{"formula": "wurtzite MgSe", "sg": "P63mc", "case": "(11-20) surface, 4.2 Å film", "xc": "PBEsol", "VBM depth below vacuum [eV]": 6.43}